{"formula": "TiAlAs", "sg": "Fdd2", "xc": "PET-OMat-S (machine-learned potential)", "enthalpy of formation [eV/atom]": -0.54}
{"formula": "Li₂LuBiS₄", "sg": "C2/m", "case": "(010) surface plane, film thickness 9.6 Å", "xc": "PW91", "valence band maximum below the vacuum level [eV]": 4.81}